crystal; space group; system; functional; remark; Huang–Rhys factor on the q = -1 potential energy surface, starting from the q = -2 structure; effective phonon energy at charge -1, -1/-2 configuration coordinate [meV]; effective phonon energy at charge -2, -1/-2 configuration coordinate [meV]
quartz (SiO₂); P3₂21, trigonal; missing silicon atom next to hydrogen at an interstitial site, net spin 0 μB at charge -1 and 1 μB at charge -2; r2SCAN; "a lower electronic state was found; one charge is never the lowest (negative U); one vibration describes it poorly; such values missed their lab check"; 44; 44; 29